First-principles data

Task: estimate the B3LYP-D4/C-PCM result for the third TS of the aqueous TaO(OH)₂-OTaO(OH)₂ + HF reaction (Ta-O bond-breaking pathway, cluster model of Ta₂O₅) (6 further explicit waters, etchant at 1 mol/L, a path on which the metal first binds the new group; at this point: Ta-O breaks).
Answer: Ta–O_LG distance (LG: leaving group) 3.135 Å and imaginary frequency magnitude 46 1/cm

Q: What does ωB97X-D3(BJ) give for the product complex of the gas-phase ligand exchange TaH3(CH3O)2 + AlH3 → TaH4(CH3O) + AlH2(CH3O) (singlet)?
A: The d(Ta–O) for the bond broken by the reaction is 2.05 Å, the bond order (Mayer) of the Ta–O bond broken on going from reactants to products is 0.61, the d(Al–H) for the bond broken by the reaction is 1.68 Å, the bond order (Mayer) of the Al–H bond broken on going from reactants to products is 0.57, the distance between the Ta and H atoms that become bonded in the reaction is 2.00 Å and the Mayer bond order of the Ta–H bond formed in the reaction is 0.37.

Q: What does B3LYP-D4/C-PCM give for the third activated complex of the reaction in which an aqueous HF₂⁻ ion breaks the tantalum–oxygen bond of the Ta₂O₅ model compound TaO(OH)₂-OTaO(OH)₂ (6 further explicit waters, etchant at 1 mol/L, a path on which the metal first binds the new group; at this point: H transfer)?
A: The Ta–O_LG distance (LG: leaving group) is 2.037 Å and the imaginary frequency magnitude is 794 1/cm.